DFT results

diffusion of the Mo self-interstitial along the coincidence interface of tetragonal MoSi2(110) with Si-terminated 3C-SiC(111) (surface cell ratio 4:9, misorientation 0.1°, ε1 = -2% and ε2 = -2.3% in SiC) was studied in RPBE (remark: the same calculation in r2SCAN missed its lab check; an idealized interface; the defect's lowest form includes an antisite, and might come apart; may depend on the cell's width), where its barrier height for diffusive migration along [1̄11] equals 2.20 eV, its migration energy barrier for the in-plane direction perpendicular to [1̄11] equals 2.20 eV, its excess migration barrier over bulk for the easiest direction equals 0.95 eV and its migration barrier in the easiest direction minus the bulk's, plus the segregation energy equals -3.96 eV. Within HSE, interstitial nitrogen (Nᵢ) diffusion in monoclinic HfO₂ [P2₁/c] (path: the lowest for long-range travel within one plane, charge +3) (remark: not checked against measurements) is found to have a migration barrier of 1.50 eV, a ΔVm (> 0 if the migration barrier rises under compression) of 4.7 Å³, a strain derivative of the migration barrier for biaxial strain in the (001) plane (tensile positive) of -59 meV/% and a slope of the hopping barrier versus tensile strain for uniaxial loading along [100] of -7 meV/%. Interstitial molybdenum (Moᵢ) diffusion in Ti₂N [P4₂/mnm] was studied in RPBE on r2SCAN geometries (remark: not checked against measurements; a lower, disordered structure isn't counted), where its energy barrier for migration parallel to [001] equals 0.34 eV, its Em (3D) equals 0.73 eV and its solution energy at the highest saddle point, relative to bulk Mo equals 6.19 eV. Within RPBE on r2SCAN geometries, tungsten vacancy migration in W₂C [P3̄1m] (matrix self-diffusion) (remark: not checked against measurements; activation energies built on it missed their lab check) is found to have an energy barrier for migration parallel to [001] of 2.69 eV and an upper limit on the migration energy for diffusion in all three dimensions of 3.06 eV. Within RPBE on r2SCAN geometries, aluminum diffusion via vacancies in RuTi [Pm3̄m] (Ru-site substitutional–vacancy pair, vacancy also on the Ru site) (remark: not checked against measurements; a structure wasn't relaxed in its final electronic state; an upper bound; activation energies built on it missed their lab check) is found to have an Em (3D) of 3.97 eV and an E_saddle,max (solute hops) − E_min (solute–vacancy pair) of 2.30 eV. Ru migration by the vacancy mechanism in TiSi2 [Fddd] (on Ti's site, paired with a vacancy of Ti, axes a < b < c) was studied in RPBE on r2SCAN geometries (remark: not checked against measurements; an upper bound; activation energies built on it missed their lab check), where its energy barrier for migration parallel to [011] equals 3.96 eV, its upper limit on the migration energy for diffusion in all three dimensions equals 4.42 eV and its E_saddle,max (solute hops) − E_min (solute–vacancy pair) equals 3.82 eV. the Y vacancy on Al/Y-terminated D019 Al3Y(10-10) (non-reconstructed surface, lowest-γ termination) was studied in RPBE (remark: the same calculation in r2SCAN missed its lab check on pure metals' adatoms; a lower path may exist), where its Em∥, migration barrier in the [001] direction equals 2.17 eV and its Q∥ (E_f + Em) for diffusion parallel to [001], stoichiometric crystal at 300 °C equals 2.86 eV. Within PBEsol on r2SCAN geometries, interstitial tungsten (Wᵢ) diffusion in TiN [Fm3̄m] (remark: not checked against measurements) is found to have an Em (3D) of 1.32 eV and a solution energy at the highest saddle point, relative to bulk W of 12.90 eV. Within r²SCAN, Ta migration by the interstitial mechanism in CoSi2 [Fm-3m] (remark: not checked against measurements) is found to have an Em (3D) of 3.06 eV and a solution energy at the highest saddle point, relative to bulk Ta of 3.29 eV. Within optB86b-vdW on r2SCAN geometries, Ru migration by the vacancy mechanism in ZrC [Fm-3m] (on Zr's site, paired with a vacancy of Zr) (remark: not checked against measurements; a lower resting form isn't counted; a lower path may be missing; activation energies built on it missed their lab check) is found to have an Em (3D) of 4.01 eV and an E_saddle,max (solute hops) − E_min (solute–vacancy pair) of 3.65 eV. diffusion of the Al self-interstitial along the Σ9 (221)[1-10] symmetric tilt grain boundary in CsCl-type NiAl was studied in r²SCAN (remark: not checked against measurements; the defect's lowest form includes an antisite, and might come apart), where its barrier height for diffusive migration along [11̄0] equals 1.06 eV, its barrier height for diffusive migration along [114̄] equals 2.27 eV, its excess migration barrier over bulk for the easiest direction equals 0.68 eV and its migration barrier in the easiest direction minus the bulk's, plus the segregation energy equals -4.38 eV. aluminum vacancy diffusion along the Σ3(112)[11̄0] STGB in CsCl-structured RuAl was studied in r²SCAN (remark: not checked against measurements), where its barrier height for diffusive migration along [11̄0] equals 3.03 eV. Within GGA-PBEsol, diffusion of the Al interstitial or interstitialcy along the Σ19 (331)[1-10] symmetric tilt grain boundary in diamond-cubic Si (net charge +1 e) (remark: not checked against measurements; no finite-size charge correction) is found to have a barrier height for diffusive migration along [11̄0] of 0.67 eV and a barrier height for diffusive migration along [116̄] of 1.77 eV. Within GGA-PBEsol, Ru vacancy in Ru [P63/mmc] (remark: the same calculation in r2SCAN missed its lab check on diffusion in compounds, but not in pure metals) is found to have a basal-plane migration energy of 2.46 eV, a Q⊥c (formation plus migration) of 5.57 eV, a c-axis migration barrier of 2.46 eV and a Q∥c, sum of defect formation energy and migration barrier of 5.57 eV. Interstitial hydrogen (Hᵢ) diffusion in B1 ZrN (path: the lowest for long-range travel) was studied in RPBE (remark: not checked against measurements), where its migration barrier equals 1.22 eV, its ΔVm (> 0 if the migration barrier rises under compression) equals 2.2 Å³, its dE_m/dε for in-plane biaxial strain, (001) plane (ε > 0 in tension, min. over orientations) equals -136 meV/%, its highest slope of migration energy vs. tensile biaxial strain in the (001) plane among hop orientations equals -9 meV/%, its lower limit over orientations of the slope of hopping barrier versus tensile strain, uniaxial loading along [100] equals -56 meV/% and its max. dE_m/dε over orientations (uniaxial stress ∥ [100], tensile ε > 0) equals 48 meV/%. Within RPBE, diffusion of the interstitial O along the Σ3 (112)[1-10] symmetric tilt grain boundary in CsCl-type RhAl (remark: not checked against measurements) is found to have a barrier height for diffusive migration along [11̄0] of 1.28 eV, a barrier height for diffusive migration along [111̄] of 1.68 eV, an excess migration barrier over bulk for the easiest direction of 0.90 eV and a migration barrier in the easiest direction minus the bulk's, plus the segregation energy of -0.66 eV. Within RPBE, the Lu adatom on Al/Lu-terminated C15 Al2Lu(110) (non-reconstructed surface, lowest-γ termination) (remark: the same calculation in r2SCAN missed its lab check on pure metals' adatoms; its lowest form is Lu on Al's site plus Al adatom; a lower path may exist; this ideal face wouldn't be stable in equilibrium) is found to have an Em (⊥ [1̄10]) of 2.01 eV, a ΔEf + ΔEm for diffusive transport perpendicular to [1̄10], stoichiometric crystal at 300 °C of 2.39 eV and a transition-state energy above the lowest-lying metastable state on the migration path across [1̄10] of 1.75 eV. diffusion of the Ni vacancy along the coincidence interface of Si-terminated NiSi2(111) with Ti-terminated TiN(111) (surface cell ratio 7:12, misorientation 10.9°, ε1 = -2.8% and ε2 = -2.8% in TiN) was studied in r²SCAN (remark: this method missed its lab check; an idealized interface), where its barrier height for diffusive migration along [1̄01] equals 1.57 eV, its barrier height for diffusive migration along [12̄1] equals 1.57 eV, its excess migration barrier over bulk for the easiest direction equals -0.66 eV and its migration barrier in the easiest direction minus the bulk's, plus the segregation energy equals -1.06 eV. Interstitial titanium (Tiᵢ) diffusion in WN [Pm3̄m] was studied in HSE06 on r2SCAN geometries (remark: not checked against measurements; a lower path may be missing; a hybrid on so coarse a k-mesh is unreliable in a metal), where its Em (3D) equals 6.81 eV. Within optB86b-vdW on r2SCAN geometries, nickel diffusion via vacancies in TaC [Fm3̄m] (Ta-site substitutional–vacancy pair, vacancy also on the Ta site) (remark: not checked against measurements; a lower path may be missing; activation energies built on it missed their lab check) is found to have an Em (3D) of 3.85 eV and an E_saddle,max (solute hops) − E_min (solute–vacancy pair) of 0.50 eV. the Al vacancy on Y-terminated C15 Al2Y(100) (ideal cut, lowest-energy termination) was studied in RPBE (remark: the same calculation in r2SCAN missed its lab check on pure metals' adatoms; its lowest form is Y vacancy plus Y on Al's site; may include the magnetism of the slab's underside; uses lower magnetic states in which it wasn't relaxed; this ideal face wouldn't be stable in equilibrium), where its hopping barrier in the faster of two perpendicular in-plane directions equals 1.18 eV, its activation energy of diffusion, formation plus migration (along the faster of two perpendicular surface axes, stoichiometric crystal at 300 °C) equals 1.46 eV, its migration barrier counted from the lowest metastable state on its path (along the faster of two perpendicular surface axes) equals 0.66 eV, its Em (slower of two perpendicular surface axes) equals 2.04 eV, its activation energy of diffusion, formation plus migration (along the slower of two perpendicular surface axes, stoichiometric crystal at 300 °C) equals 2.32 eV and its migration barrier counted from the lowest metastable state on its path (along the slower of two perpendicular surface axes) equals 1.52 eV. Within GGA-PBEsol, the V adatom on (001)-oriented D022 Al₃V with an outermost layer of Al (non-reconstructed surface, lowest-γ termination) (remark: the same calculation in r2SCAN missed its lab check on pure metals' adatoms; its lowest form is V on Al's site plus Al adatom; may not be converged with the cell's size; uses lower magnetic states in which it wasn't relaxed; this ideal face wouldn't be stable in equilibrium) is found to have a migration barrier of 1.98 eV, a sum of formation and migration energies for diffusion, stoichiometric composition at 300 °C of 3.15 eV and a saddle-point energy relative to the unreconstructed defect of 0.68 eV. Within HSE, interstitial fluorine (Fᵢ) diffusion in zincblende SiGe (an ordered alloy, path: the lowest for long-range travel, charge -1) (remark: not checked against measurements) is found to have a migration barrier of 0.93 eV, a ΔVm (> 0 if the migration barrier rises under compression) of 1.1 Å³, a dE_m/dε for in-plane biaxial strain, (001) plane (ε > 0 in tension, min. over orientations) of -73 meV/%, a highest slope of migration energy vs. tensile biaxial strain in the (001) plane among hop orientations of 26 meV/%, a lower limit over orientations of the slope of hopping barrier versus tensile strain, uniaxial loading along [110] of -100 meV/% and a max. dE_m/dε over orientations (uniaxial stress ∥ [110], tensile ε > 0) of 32 meV/%. Within r²SCAN, the Cu adatom on Al/Cu-terminated θ-CuAl2(101) (lowest-energy displacement pattern found for the top atoms in the termination's own unit cell) (remark: this method missed its lab check on pure metals' adatoms; its lowest form is Cu on Al's site plus Al adatom; a lower path may exist; this form of the face wouldn't be stable in equilibrium; the path runs obliquely to this direction) is found to have an Em∥, migration barrier in the [1̄1̄1] direction of 1.16 eV, a Q∥ (E_f + Em) for diffusion parallel to [1̄1̄1], stoichiometric crystal at 300 °C of 1.36 eV, a migration energy barrier Em along [1̄1̄1] with respect to the path's lowest metastable configuration of 0.85 eV, an Em (⊥ [1̄1̄1]) of 1.16 eV, a ΔEf + ΔEm for diffusive transport perpendicular to [1̄1̄1], stoichiometric crystal at 300 °C of 1.36 eV and a transition-state energy above the lowest-lying metastable state on the migration path across [1̄1̄1] of 0.85 eV. Within RPBE, diffusion of the Si self-interstitial along the coincidence interface of tetragonal WSi2(110) with Si-terminated 3C-SiC(111) (surface cell ratio 4:9, misorientation 0.2°, ε1 = -1.7% and ε2 = -2.5% in SiC) (remark: the same calculation in r2SCAN missed its lab check; an idealized interface) is found to have a barrier height for diffusive migration along [1̄11] of 0.96 eV, a migration energy barrier for the in-plane direction perpendicular to [1̄11] of 0.96 eV, an excess migration barrier over bulk for the easiest direction of 0.55 eV and a migration barrier in the easiest direction minus the bulk's, plus the segregation energy of -3.20 eV. Within r²SCAN, vacancy-assisted diffusion of substitutional germanium on silicon sites in MnP-type NiSi [Pnma] (path: the lowest for long-range travel along one line) (remark: not checked against measurements) is found to have a migration barrier of 1.52 eV. Tantalum vacancy migration in TaSi₂ [P6₂22] (matrix self-diffusion) was studied in RPBE on r2SCAN geometries (remark: not checked against measurements; activation energies built on it missed their lab check), where its Em (3D) equals 5.29 eV. Within r²SCAN, interstitial cobalt (Coᵢ) diffusion in hexagonal La₂O₃ (path: the lowest for long-range travel within one plane, charge 0) (remark: not checked against measurements) is found to have a migration barrier of 0.61 eV. diffusion of the Ru self-interstitial along the coincidence interface of RuAl(110) with Ta-terminated WC-type TaN(0001) (matched at 6:10 surface cells, rotated by 24.7°, TaN strained by 1.6% and -0.5%) was studied in RPBE (remark: the same calculation in r2SCAN missed its lab check; an idealized interface), where its barrier height for diffusive migration along [001] equals 1.12 eV, its barrier height for diffusive migration along [11̄0] equals 1.12 eV, its excess migration barrier over bulk for the easiest direction equals 1.06 eV and its migration barrier in the easiest direction minus the bulk's, plus the segregation energy equals -0.49 eV. diffusion of the O self-interstitial in bulk rock-salt MgO (net charge -2 e) was studied in HSE (remark: not checked against measurements; no finite-size charge correction), where its migration energy equals 0.33 eV. Within HSE, vacancy-assisted diffusion of substitutional gallium on indium sites in InP (path: the lowest for long-range travel, charge -3) is found to have a migration barrier of 2.31 eV. Within GGA-PBEsol, interstitial carbon (Cᵢ) diffusion in W (path: the lowest for long-range travel) is found to have a migration barrier of 1.59 eV.